We ran r²SCAN+rVV10 on a Ti atom (bonded to 4 I, and to O and 2 Ru of the surface) of intact adsorbed TiI4 on Ru(0001) with a quarter monolayer of atomic oxygen adsorbed at hcp hollows in a (2×2) arrangement (coverage 0.99 × 10¹⁴ cm⁻²) (remark: partly dissociated, with a bond stretched by over 18%; at best metastable, as a reacted form is lower; a bond of the surface opens) and found that its smallest bond length d(Ti–I) is 2.64 Å, its longest Ti-I bond distance is 3.09 Å, its distance from adsorbate Ti to the bonded surface O atom is 1.77 Å, its shortest adsorbate–surface Ti–Ru distance is 2.94 Å, its max. Ti-Ru bond length (adsorbate-substrate) is 3.06 Å and its height relative to the topmost heavy atom of the surface before adsorption is 1.2 Å.